First-principles data

Within r²SCAN, rhombohedral strontium hexafluorosilicate (R-3) is found to have a density of 4.10 g/cm³, an energy above competing phases of -106 meV/atom and a cohesive energy of 5.28 eV/atom.